a-In-Zn-O (cation ratio In:Zn = 1:5), O atom (bonded to 4 Zn; 3.55 Å from the defect) at interstitial H (charge -1; as H on metal; nearest metals Zn at 1.6 Å, In at 2.1 Å, Zn at 2.6 Å, Zn at 3.2 Å and Zn at 3.2 Å) by r2SCAN meta-GGA (remark: such values missed their lab check; a learned potential made the glass; usually not the lowest form at this charge) -> ¹⁷O NMR quadrupolar coupling parameter C_Q -2.65 MHz, asymmetry parameter η of the electric field gradient tensor 0.46
non-crystalline InGaZnO4, O atom (bonded to 1 In, 1 Ga and 2 Zn; 3.18 Å from the defect) at interstitial H (charge +1; as a hydroxyl; nearest metals Zn at 2.3 Å, Zn at 2.3 Å, Zn at 2.5 Å, In at 2.6 Å and Ga at 2.9 Å) by r2SCAN meta-GGA (remark: such values missed their lab check; a learned potential made the glass) -> ¹⁷O NMR quadrupolar coupling parameter C_Q 3.03 MHz, asymmetry parameter η of the electric field gradient tensor 0.77
non-crystalline In–Ga–Zn oxide with [In]:[Ga]:[Zn] = 5:1:3, O atom (bonded to 2 In and 1 Zn; to 2 In and 2 Zn without the defect; 1.77 Å from the defect) at interstitial H (charge -1; as a hydroxyl; nearest metals Zn at 2.6 Å, In at 2.8 Å, In at 2.9 Å, In at 3.1 Å and In at 3.1 Å) by HSE06 on r2SCAN geometries (remark: such values missed their lab check; a learned potential made the glass; metals trap two of the electrons, and in HSE06 such forms are almost never as stable as charge +1; includes a lasting rearrangement of the glass) -> ¹⁷O NMR quadrupolar coupling parameter C_Q 3.70 MHz
non-crystalline In–Ga–Zn oxide with [In]:[Ga]:[Zn] = 2:1:1, O atom (bonded to 1 In, 1 Ga and 1 Zn at 1.82 to 2.10 Å), defect-free, quenched sample 5 by r2SCAN meta-GGA (remark: such values missed their lab check; a learned potential made the glass) -> ¹⁷O NMR quadrupolar coupling parameter C_Q 3.66 MHz, asymmetry parameter η of the electric field gradient tensor 0.53
amorphous In-Ga-Zn oxide (In:Ga:Zn = 1:4:1), O atom (bonded to 2 Ga and 2 Zn at 1.89 to 2.33 Å), defect-free, quenched sample 2 by LAK on r2SCAN geometries (remark: such values missed their lab check; a learned potential made the glass) -> ¹⁷O NMR quadrupolar coupling parameter C_Q -3.48 MHz
non-crystalline In–Ga–Zn oxide with [In]:[Ga]:[Zn] = 2:1:2, O atom (bonded to 2 In, 1 Ga and 1 Zn; 2.67 Å from the defect) at an O vacancy holding one H (charge -1; as H on metal; the missing O was bonded to 2 Ga and 1 Zn; nearest metals Zn at 1.7 Å, Ga at 1.8 Å, Ga at 2.6 Å, Zn at 2.9 Å and In at 3.2 Å) by r2SCAN meta-GGA (remark: such values missed their lab check; a learned potential made the glass; it may ionize in a larger cell; metals trap two of the electrons, and in HSE06 such forms are almost never as stable as charge +1; includes a lasting rearrangement of the glass) -> ¹⁷O NMR quadrupolar coupling parameter C_Q 2.53 MHz, asymmetry parameter η of the electric field gradient tensor 0.85
non-crystalline In–Ga–Zn oxide with [In]:[Ga]:[Zn] = 1:1:2, O atom (bonded to 1 In and 3 Zn; 2.85 Å from the defect) at an O vacancy holding one H (charge +1; as H on metal; the missing O was bonded to 2 Ga and 1 Zn; nearest metals Ga at 1.7 Å, Ga at 1.9 Å, Zn at 2.0 Å, In at 3.2 Å and Zn at 3.4 Å) by HSE06 on r2SCAN geometries (remark: such values missed their lab check; a learned potential made the glass; the sign means little, as η is near 1) -> ¹⁷O NMR quadrupolar coupling parameter C_Q -1.84 MHz
amorphous In-Ga-Zn oxide (In:Ga:Zn = 2:2:1), O atom (bonded to 1 In, 1 Ga and 1 Zn at 1.80 to 2.09 Å) (the higher in coupling of 2 such), defect-free, quenched sample 4 by r2SCAN meta-GGA (remark: such values missed their lab check; a learned potential made the glass) -> ¹⁷O NMR quadrupolar coupling parameter C_Q 4.83 MHz, asymmetry parameter η of the electric field gradient tensor 0.77
amorphous In2O3, O atom (bonded to 4 In; 3.80 Å from the defect) (the higher in coupling of 2 such) at interstitial H (charge -1; as a hydroxyl; nearest metals In at 2.9 Å, In at 2.9 Å, In at 2.9 Å, In at 3.0 Å and In at 3.0 Å) by LAK on r2SCAN geometries (remark: such values missed their lab check; a learned potential made the glass; it may ionize in a larger cell; metals trap two of the electrons, and in HSE06 such forms are almost never as stable as charge +1; includes a lasting rearrangement of the glass) -> ¹⁷O NMR quadrupolar coupling parameter C_Q 1.02 MHz
amorphous In-Ga oxide (In:Ga = 1:1), O atom (bonded to 3 In; 2.88 Å from the defect) at an O vacancy (charge 0; the missing O was bonded to 4 In; nearest metals In at 1.7 Å, In at 2.1 Å, In at 2.5 Å, In at 2.6 Å and Ga at 3.8 Å) by HSE06 on r2SCAN geometries (remark: such values missed their lab check; a learned potential made the glass; includes a lasting rearrangement of the glass) -> ¹⁷O NMR quadrupolar coupling parameter C_Q 4.28 MHz
non-crystalline In–Ga–Zn oxide with [In]:[Ga]:[Zn] = 3:1:1, O atom (bonded to 3 In; 2.90 Å from the defect) at an O vacancy (charge 0; the missing O was bonded to 2 In, 1 Ga and 1 Zn; nearest metals In at 1.4 Å, Ga at 1.7 Å, Zn at 2.5 Å, In at 2.5 Å and In at 3.7 Å) by r2SCAN meta-GGA (remark: such values missed their lab check; a learned potential made the glass) -> ¹⁷O NMR quadrupolar coupling parameter C_Q 5.30 MHz, asymmetry parameter η of the electric field gradient tensor 0.69
non-crystalline In–Ga–Zn oxide with [In]:[Ga]:[Zn] = 4:2:3, O atom (bonded to 4 In at 2.16 to 2.39 Å), defect-free, quenched sample 6 by r2SCAN with semicore states (remark: such values missed their lab check; a learned potential made the glass) -> ¹⁷O NMR quadrupolar coupling parameter C_Q 2.18 MHz
non-crystalline In–Ga–Zn oxide with [In]:[Ga]:[Zn] = 5:1:6, O atom (bonded to 3 In and 1 Zn; 1.64 Å from the defect) at interstitial H (charge -1; as a hydroxyl; nearest metals In at 2.5 Å, In at 2.6 Å, Zn at 2.6 Å, Zn at 2.7 Å and In at 2.9 Å) by r2SCAN meta-GGA (remark: such values missed their lab check; a learned potential made the glass; it may ionize in a larger cell; metals trap two of the electrons, and in HSE06 such forms are almost never as stable as charge +1; includes a lasting rearrangement of the glass) -> ¹⁷O NMR quadrupolar coupling parameter C_Q -1.45 MHz, asymmetry parameter η of the electric field gradient tensor 0.69
non-crystalline Ga2O3, O atom (of a hydroxyl; neighbours Ga at 1.90 Å (which has 4 O), Ga at 1.91 Å (5 O); H at 1.014 Å; 1.01 Å from the defect) at an O vacancy holding two H (charge +2; as one H on metal and a hydroxyl; the missing O was bonded to 4 Ga; nearest metals Ga at 1.8 Å, Ga at 2.1 Å, Ga at 2.2 Å, Ga at 2.4 Å and Ga at 3.3 Å) by r2SCAN meta-GGA (remark: such values missed their lab check; a learned potential made the glass) -> ¹⁷O NMR quadrupolar coupling parameter C_Q 5.42 MHz, asymmetry parameter η of the electric field gradient tensor 0.39
a-In-Zn-O (cation ratio In:Zn = 5:1), O atom (of a hydroxyl; neighbours In at 2.20 Å (which has 6 O), In at 2.23 Å (6 O), In at 2.29 Å (6 O); H at 0.995 Å; 1.0 Å from the defect) at interstitial H (charge +1; as a hydroxyl; nearest metals In at 2.6 Å, In at 2.7 Å, In at 2.7 Å, In at 2.8 Å and In at 3.0 Å) by LAK on r2SCAN geometries (remark: such values missed their lab check; a learned potential made the glass) -> ¹⁷O NMR quadrupolar coupling parameter C_Q -4.55 MHz, asymmetry parameter η of the electric field gradient tensor 0.53
a-In-Zn-O (cation ratio In:Zn = 1:1), O atom (bonded to 3 In and 1 Zn; 3.22 Å from the defect) at an O vacancy (charge +2; the missing O was bonded to 3 In and 1 Zn; nearest metals Zn at 2.1 Å, In at 2.4 Å, In at 2.6 Å, In at 2.7 Å and Zn at 2.8 Å) by LAK on r2SCAN geometries (remark: such values missed their lab check; a learned potential made the glass) -> ¹⁷O NMR quadrupolar coupling parameter C_Q -2.03 MHz
non-crystalline In–Ga–Zn oxide with [In]:[Ga]:[Zn] = 1:1:4, O atom (neighbours Zn at 1.92 Å (which has 4 O), Zn at 1.97 Å (4 O), In at 2.09 Å (4 O), In at 2.34 Å (6 O); 2.88 Å from the defect) at an O vacancy holding one H (charge +1; as H on metal; the missing O was bonded to 1 In, 1 Ga and 2 Zn; nearest metals Ga at 1.9 Å, Zn at 2.0 Å, In at 2.5 Å, Zn at 2.6 Å and Zn at 3.3 Å) by HSE06 on r2SCAN geometries (remark: such values missed their lab check; a learned potential made the glass) -> ¹⁷O NMR quadrupolar coupling parameter C_Q 4.56 MHz, asymmetry parameter η of the electric field gradient tensor 0.33
non-crystalline In–Ga–Zn oxide with [In]:[Ga]:[Zn] = 10:1:1, O atom (bonded to 4 In; 3.00 Å from the defect) at an O vacancy holding one H (charge +1; as H on metal; the missing O was bonded to 4 In; nearest metals In at 2.1 Å, In at 2.2 Å, In at 2.3 Å, In at 2.6 Å and In at 3.5 Å) by r2SCAN meta-GGA (remark: such values missed their lab check; a learned potential made the glass) -> ¹⁷O NMR quadrupolar coupling parameter C_Q 1.53 MHz, asymmetry parameter η of the electric field gradient tensor 0.82